{"formula": "ordered Si0.5Ge0.25Sn0.25", "sg": "Pmm2", "xc": "GFN1-xTB (tight binding)", "lowest zone-center optical phonon frequency (negative if imaginary) [cm-1]": 57.09}